Simulation summary

According to TASK, aluminum on the gallium site with added hydrogen near the interface of a-HfO2 on a-InGa3Zn2O8 (in the amorphous InGa3Zn2O8, 1.1 Å away from interface 1) (remark: one site in one model; one charge is only metastable; the same calculation in HSE06 missed its lab check) has an E(+1/-1) − E_V, with E_V of amorphous InGa3Zn2O8 of 3.38 eV.
At the TASK level, H interstitial near the amorphous Al2O3/amorphous InGa3Zn2O8 interface (z = 1.9 Å into a-Al2O3 (z = 0 at interface 1), nearest bonded atoms 1 O at q = +1 and 1 Ga at q = -1) (remark: one site in one model; one charge is only metastable; the H stays a proton, with its electrons on the stack's own atoms; the same calculation in HSE06 missed its lab check) shows an E(+1/0) − E_V, with E_V of amorphous InGa3Zn2O8 of 3.21 eV.